First-principles data

| Compound | Space group | Theory | Remark | E_mix (ref. LaH2F and YH2F, both P6/mmm) [meV/atom] |
|---|---|---|---|---|
| F3H6La2Y | #166 | revPBE | doubtful: it includes the strain energy of another functional's geometry | 4.631 |